{"compound": "sublimation 1/2 Al2(C8H15N2)2(Me)4(s) → AlC10H21N2(g) (C8H15N2 has SMILES CC(C)(C)N=C1CCC[N-]1)", "system": "molecular crystal, space group P21/c, 4 formula units per primitive cell", "method": "r2SCAN+rVV10//rev-vdW-DF2", "remark": "the same calculation in rev-vdW-DF2 missed its lab check on differences between like compounds", "magnitude of the static lattice energy (vibrations neglected) [kJ/mol]": 124.7, "ΔH_sub(298 K) estimated as ΔE_static − 2RT [kJ/mol]": 119.8}
{"compound": "solid Sr(C14H23)2(thf) (C14H23 has SMILES CC(C)c1cc(C(C)C)c(C(C)C)[cH-]1)", "system": "molecular crystal, space group C2/c, 2 formula units per primitive cell", "method": "rev-vdW-DF2", "remark": "this method missed its lab check on differences between like compounds; this functional's sublimation energies depend on the pseudopotentials", "magnitude of the static lattice energy (vibrations neglected) [kJ/mol]": 183.4, "ΔH_sub(298 K) estimated as ΔE_static − 2RT [kJ/mol]": 178.4, "ΔE (crystal → unrelaxed gas-phase molecules) [kJ/mol]": 191.5, "negative of the monomer deformation energy in the crystal (−E_def) [kJ/mol]": -8.1}
{"compound": "sublimation 1/2 Ir2(C3H3N2)2(CO)4(s) → IrC5H3N2O2(g) (C3H3N2 has SMILES c1cn[n-]c1)", "system": "molecular crystal, space group Pnma, 4 formula units per primitive cell, hypothetical packing copied from the Rh analogue", "method": "r2SCAN-D4//rev-vdW-DF2", "remark": "the same calculation in rev-vdW-DF2 missed its lab check on differences between like compounds", "magnitude of the static lattice energy (vibrations neglected) [kJ/mol]": 197.7, "ΔH_sub(298 K) estimated as ΔE_static − 2RT [kJ/mol]": 192.8}
{"compound": "sublimation of 1/2 mol of solid Mo2O2Cl8 to give 1 mol of gaseous MoCl4O", "system": "molecular crystal, space group P-1, 1 formula unit per primitive cell", "method": "r2SCAN-D4//rev-vdW-DF2", "remark": "the same calculation in rev-vdW-DF2 missed its lab check on differences between like compounds", "magnitude of the static lattice energy (vibrations neglected) [kJ/mol]": 66.8, "ΔH_sub(298 K) [kJ/mol]": 61.9}
{"compound": "solid Sc(acac)3", "system": "molecular crystal, space group Pbca, 8 formula units per primitive cell, hypothetical packing copied from the V analogue", "method": "rev-vdW-DF2", "remark": "this method missed its lab check on differences between like compounds; this functional's sublimation energies depend on the pseudopotentials", "magnitude of the static lattice energy (vibrations neglected) [kJ/mol]": 142.3, "ΔH_sub(298 K) [kJ/mol]": 137.0, "ΔE (crystal → unrelaxed gas-phase molecules) [kJ/mol]": 150.7, "negative of the monomer deformation energy in the crystal (−E_def) [kJ/mol]": -8.4}
{"compound": "solid Rh(cod)(C5H6B) (C5H6B has SMILES B1C=CC=C[CH-]1)", "system": "molecular crystal, space group P21/c, 4 formula units per primitive cell, an ordered model of a disordered crystal", "method": "PBE0-D4//rev-vdW-DF2", "remark": "the same calculation in rev-vdW-DF2 missed its lab check on differences between like compounds; the crystal's bond lengths may be wrong, to judge by measurements", "magnitude of the static lattice energy (vibrations neglected) [kJ/mol]": 92.7, "ΔH_sub(298 K) estimated as ΔE_static − 2RT [kJ/mol]": 87.7, "D4 term of the sublimation energy excluding zero-point and thermal effects [kJ/mol]": 104.1}
{"compound": "the sublimation 1/2 Al2(NMe2)4(Me)2(s) → AlC5H15N2(g)", "system": "molecular crystal, space group P21/c, 4 formula units per primitive cell, hypothetical packing copied from the Ga analogue, an ordered model of a disordered crystal", "method": "rev-vdW-DF2", "remark": "this method missed its lab check on differences between like compounds; this functional's sublimation energies depend on the pseudopotentials", "magnitude of the static lattice energy (vibrations neglected) [kJ/mol]": 156.4, "ΔH_sub(298 K) estimated as ΔE_static − 2RT [kJ/mol]": 151.5}
{"compound": "solid Ir(cod)(C5H6B) (C5H6B has SMILES B1C=CC=C[CH-]1)", "system": "molecular crystal, space group P21/c, 4 formula units per primitive cell, hypothetical packing copied from the Rh analogue, an ordered model of a disordered crystal", "method": "r2SCAN-D4//rev-vdW-DF2", "remark": "the same calculation in rev-vdW-DF2 missed its lab check on differences between like compounds", "magnitude of the static lattice energy (vibrations neglected) [kJ/mol]": 88.9, "ΔH_sub(298 K) estimated as ΔE_static − 2RT [kJ/mol]": 84.0, "D4 term of the sublimation energy excluding zero-point and thermal effects [kJ/mol]": 65.9}
{"compound": "sublimation 1/2 Zr2(thd)2(OiPr)6(s) → ZrC20H40O5(g)", "system": "molecular crystal, space group P-1, 1 formula unit per primitive cell, an ordered model of a disordered crystal", "method": "PBE0-D4//rev-vdW-DF2", "remark": "the same calculation in rev-vdW-DF2 missed its lab check on differences between like compounds", "magnitude of the static lattice energy (vibrations neglected) [kJ/mol]": 163.4, "ΔH_sub(298 K) [kJ/mol]": 159.2}
{"compound": "solid Mo(C11H19N2)O2Cl (C11H19N2 has SMILES CC(C)(C)c1cc(C(C)(C)C)[n-]n1)", "system": "molecular crystal, space group Cc, 4 formula units per primitive cell", "method": "rev-vdW-DF2", "remark": "this method missed its lab check on differences between like compounds; this functional's sublimation energies depend on the pseudopotentials", "magnitude of the static lattice energy (vibrations neglected) [kJ/mol]": 112.3, "ΔH_sub(298 K) estimated as ΔE_static − 2RT [kJ/mol]": 107.4, "ΔE (crystal → unrelaxed gas-phase molecules) [kJ/mol]": 123.0, "negative of the monomer deformation energy in the crystal (−E_def) [kJ/mol]": -10.6}
{"compound": "SiBr4 crystal", "system": "molecular crystal, space group Pa-3, 8 formula units per primitive cell", "method": "r2SCAN+rVV10//rev-vdW-DF2", "remark": "the same calculation in rev-vdW-DF2 missed its lab check on differences between like compounds", "magnitude of the static lattice energy (vibrations neglected) [kJ/mol]": 59.4, "ΔH_sub(298 K) [kJ/mol]": 54.5}
{"compound": "solid W(iPr-guan)(C3H7N)Cl3 (C3H7N has SMILES CC(C)[N-2])", "system": "molecular crystal, space group P-1, 2 formula units per primitive cell, an ordered model of a disordered crystal", "method": "r2SCAN-D4//rev-vdW-DF2", "remark": "the same calculation in rev-vdW-DF2 missed its lab check on differences between like compounds", "magnitude of the static lattice energy (vibrations neglected) [kJ/mol]": 127.1, "ΔH_sub(298 K) estimated as ΔE_static − 2RT [kJ/mol]": 122.1, "D4 term of the sublimation energy excluding zero-point and thermal effects [kJ/mol]": 72.8}